the gas-phase dissociation ZnMe(GeH3)⁻ → Zn(GeH3) + CH3⁻ by ωB97M-V//ωB97X-D3(BJ) (remark: not checked against measurements) => energy of dissociation at 0 K 2.97 eV
H-passivated Si(001)-(2×1) with one As atom immediately below the reaction site, reaction H* + H* → H2(g) (recombinative desorption) at neighbouring atoms of two dimers in one row (Si-H and Si-H), 2.36 nm² simulation cell by r2SCAN+rVV10 (remark: not checked against measurements) => reaction energy including product desorption 1.32 eV, reaction energy to the adsorbed products, before desorption 1.28 eV, energy needed to release the adsorbed product into the gas phase 0.04 eV
reaction cyclo[CH(SiCl)CHCHCHCH]* → (Cp)* + SiCl* on TaSi2(10-12) by non-spin-polarized r2SCAN+rVV10//rev-vdW-DF2 in VASP (remark: the same calculation in rev-vdW-DF2 missed its lab check; these minima needn't be the lowest) => forward energy barrier measured from the nearest reactant-side minimum along the reaction path 0.185 eV, reverse barrier from the local minimum just after the transition state 0.130 eV
bare Si(100)-p(2×2) buckled-dimer surface, etch step (*Si)2(*SiF)SiF → (*Si)2SiF2 + *Si (F moving from its neighbour; once the site has reacted with 1 F2), in-plane supercell area: 1.18 nm2 by r2SCAN+rVV10 => Si-F separation at the saddle point (bond formed in the reaction) 1.78 Å, silicon-fluorine distance in the transition-state geometry, for the bond that breaks 2.13 Å, Si-Si distance at the transition state, a bond that the reaction breaks 2.37 Å, lower bound on the barrier's imaginary frequency along the reaction coordinate at the transition state 179 cm-1
the reaction CH3CH* → CH3C* + H* on Si-terminated tetragonal MoSi2(112) by r2SCAN+rVV10//rev-vdW-DF2 (remark: not checked against measurements) => reaction energy with each species adsorbed separately -0.33 eV
Si2N2O (Cmc21), Al on Si's site next to a vacancy of N, charge 0, atom: Al with 1 O at 1.67 Å and 2 N at 1.78 Å, part of the defect by PBEsol ΔSCF on r2SCAN geometries (remark: such values missed their lab check, which had only other elements) => Al 2p BE shift referenced to the aluminum-on-silicon defect with charge -1 1.62 eV
amorphous gallium zinc oxide with an atomic Ga:Zn ratio of 1:2, Ga atom (neighbours O at 1.81, 1.83, 1.86 and 1.91 Å; nearest metal Zn at 2.91 Å; 3.21 Å from the defect) at interstitial H (charge 0; as H on metal; nearest metals Zn at 1.7 Å, Zn at 1.9 Å, Zn at 2.9 Å, Zn at 3.0 Å and Ga at 3.1 Å) by HSE06 on r2SCAN geometries (remark: a learned potential made the glass; this method's Ga and In couplings were 30 to 70% too small in two measured radicals; the isotropic part lacks core polarization; this form is never the stable one in HSE06) => ⁶⁹Ga isotropic HFC constant -33.5 MHz, ⁶⁹Ga hyperfine tensor principal component with the smallest absolute value -31.8 MHz, gallium-69 principal hyperfine parameter A of intermediate magnitude -34.1 MHz, principal ⁶⁹Ga hyperfine coupling constant of largest magnitude -34.7 MHz
amorphous In-Zn oxide (In:Zn = 1:5), In atom (bonded to 4 O and 1 H; to 5 O without the defect; 2.10 Å from the defect) at an O vacancy holding one H (charge +1; as H on metal; the missing O was bonded to 3 In; nearest metals In at 2.1 Å, In at 2.2 Å, In at 2.9 Å, In at 3.5 Å and Zn at 3.6 Å) by HSE06 on r2SCAN geometries (remark: such values missed their lab check, which had only other elements; a learned potential made the glass) => ¹¹⁵In nuclear quadrupole coupling constant (C_Q) -450 MHz
underdense amorphous InGaZnO4 of density 5.24 g/cm³, O atom (of a hydroxyl; neighbours Ga at 1.86 Å (which has 4 O), Ga at 1.93 Å (4 O); H at 0.997 Å; 1.0 Å from the defect) at interstitial H (charge +1; as a hydroxyl; nearest metals Ga at 2.4 Å, Ga at 2.5 Å, Zn at 2.9 Å, Zn at 3.1 Å and Ga at 3.2 Å) by r2SCAN ΔSCF (remark: a learned potential made the glass; without the cell's charged background, about 0.2 eV higher per unit of positive charge) => O 1s BE shift vs. mean O BE of the defect-free film 1.93 eV
Ta (Im-3m, no. 229), Ta-site Ti impurity at the edge dislocation (b = 1/2⟨111⟩), b = 1/2⟨111⟩, line direction ⟨112⟩, slip plane (110), defect spacing of 8.0 Å along the line by RPBE on PBEsol geometries (remark: the same calculation in r2SCAN missed its lab check) => defect–dislocation binding energy, positive for attraction 0.28 eV
interstitial H near the interface of SiO2 on the polar faces of 4H-SiC, 2.0 Å into the amorphous SiO2 from interface 2, the C face, (000-1), of 4H-SiC against SiO2, bonded to 1 O at charge +1, bonded to 1 C at charge -1, Fermi level at the VBM of 4H-SiC, against H2 molecules by HISS (remark: one site in one model; its depth differs with its charge; not checked against measurements) => defect formation energy E_f for q = -1 2.24 eV
AlN (P6_3mc, no. 186), cleavage along a (10-10) plane doped with B at Al sites, wurtzite-type, 1 B per 4 planar primitive cells (1.62 at./nm²), electrically neutral cell, fracture through the 1.79 Å gap between atomic planes, Al and N in the outermost layer of each face by PBEsol on rescaled r2SCAN geometries (remark: not checked against measurements; may depend on the slab's thickness) => change in relaxed work of separation per B atom (bulk-to-surface segregation energy, negative if embrittling) -2.18 eV, relative change in relaxed cleavage energy compared with the pristine crystal -12.0 %, Griffith work of fracture after relaxation (both fracture surfaces together) 4.13 J/m^2
splitting of Ru(C2H4)Cl(CO)3* into RuCl(CO)3* and C2H4* on the RuAl(100) surface with aluminum as the outermost layer by rev-vdW-DF2 (remark: this method missed its lab check; further bonds break past the saddle) => forward barrier Ea,fwd, referenced to the adsorbed reactant 0.72 eV
alpha-Al2O3 (R-3c, no. 167), cadmium dopant on an aluminum site, spin magnetic moments of 1 and 0 μB in charge states 0 and -1, respectively by DD-r2SCAN => generalised configuration coordinate offset ΔQ between the 0 and -1 charge states 1.57 amu^½ Å, max. atomic displacement, 0/-1 0.17 Å
clean (100) surface of TiN, reaction TiCl4 → TiCl4* (between the inhibitors) at a full inhibitor layer of acetylacetone (enol) (bound by Hacac → C5H7O2* + ½ H2; 3.4 per nm²), less one molecule per cell,, 1.78 nm² periodic slab model by optB88-vdW//r2SCAN+rVV10 (remark: not checked against measurements) => E(adsorbed products) − E(separated reactants) -1.82 eV
WSi2 (I4/mmm, no. 139), suspended 1.26 nm diameter [100]-oriented nanowire, 30-atom W10Si20 repeat unit, axial transport at 300 K by PBEsol on rescaled r2SCAN geometries (remark: not checked against measurements) => Sharvin conductance at a Fermi-level offset of -0.2 eV 7.65 G₀, Sharvin conductance at a Fermi-level offset of -0.1 eV 6.87 G₀, Sharvin conductance at a Fermi-level offset of +0.1 eV 7.23 G₀, Sharvin conductance at a Fermi-level offset of +0.2 eV 7.71 G₀